Calculated properties

nickel diphosphide (NiP2) (#148)
functional: HSE06 hybrid DFT
theoretical E_g (direct): 1.37 eV
expt.: NiP2 (C2/c): optical gap 0.73 eV (300 K, direct)

AgPbUCl6 (#147)
functional: r²SCAN+rVV10
modulus of rigidity (G): 18 GPa
Young's modulus: 47 GPa

TaZnAl (#63)
functional: r2SCAN meta-GGA
crystal density: 10.14 g/cm3
energy relative to competing phases: -77 meV/atom
cohesive energy E_c: 4.68 eV per atom
N(E_F): 0.18 per eV per atom

Ba2TeBrCl2 (#139)
functional: r2SCAN meta-GGA
E_form: -2.42 eV per atom